{"compound": "ordered Sn0.5Ge3.5Pb3", "space_group": "C2", "method": "PET-OMat-S (machine-learned potential)", "bulk modulus [GPa]": 37}
{"compound": "ordered Zr0.25Ti0.75Si0.5Ge0.5", "space_group": "Pm", "system": "-1.5% biaxial strain in the (001) plane", "method": "r²SCAN", "distance from germanium to the furthest atom in its first coordination sphere [Å]": 2.851, "out-of-plane strain ε⊥ for the (001) orientation [%]": 1.413}
{"compound": "L12 NbCo3", "space_group": "Pm-3m", "system": "at 7.5 GPa", "method": "GGA-PBEsol", "a-axis length [Å]": 3.558, "density ρ [g cm⁻³]": 9.939, "⟨dNN⟩ [Å]": 2.516, "mean Co-site bond distance (CN = 12) [Å]": 2.516}
{"compound": "Fe3 Mn3 Sn2", "space_group": "P4mm", "method": "PET-OMat-S (machine-learned potential)", "E_form [eV atom⁻¹]": 0.1}
{"compound": "O8 Ti1 V2 W1", "space_group": "C2/m", "method": "LAK", "density of states within about 0.4 eV of the Fermi energy [states/eV per atom]": 0.356, "near-EF spin polarization [%]": 91.35, "maximum site-projected spin moment [Bohr magnetons]": 1.608}
{"compound": "arsenious oxide", "space_group": "P-3m1", "method": "revTPSS", "directionally averaged hole effective mass (harmonic mean) [mₑ]": 0.834}
{"compound": "ordered MgSn0.5Si0.5N2", "space_group": "I-4", "system": "+1.5% biaxial strain in the (100) plane", "method": "GGA-PBEsol", "CBM effective mass [mₑ]": 0.25}
{"compound": "Co2 Ni1 Pt1 Si4", "space_group": "Pm", "method": "GGA-PBE", "remark": "doubtful: it includes the strain energy of another functional's geometry", "E_form [eV atom⁻¹]": -0.6}